## clean TiN(100) versus amorphous SiO2 with a surface OH density of 4.1 per nm², initial uptake of (1-ethyl-1,4-cyclohexadiene)(ethylbenzene)ruthenium after the inhibitor aniline (100 Pa; a layer with a one-molecule gap in each cell wherever it stays), precursor pressure of 10 Pa
transition-state theory on r2SCAN+rVV10 (no better than guessing on published processes) results
remark: this method missed its lab check on sticking probabilities; first steps on ideal surfaces, not a film's selectivity; one patch of a glass that a learned potential made; the limits are for a further step that takes 1 s or no time; the reference surface relaxed to a lower form; the slab has a lower form; this approach missed its lab check on selectivity; uptake on SiO2 is rough; uptake on TiN(100) is rough
lower limit of log10 of the uptake rate on TiN(100) over that on SiO2 at 150 °C: -23.6
lower limit of log10 of the uptake rate on TiN(100) over that on SiO2 at 250 °C: -19.9
lower limit of log10 of the uptake rate on TiN(100) over that on SiO2 at 350 °C: -16.8
upper limit of lg(R_TiN(100)/R_SiO2) at T = 150 °C: -19.3
upper limit of lg(R_TiN(100)/R_SiO2) at T = 250 °C: -12.7
upper limit of lg(R_TiN(100)/R_SiO2) at T = 350 °C: -9.2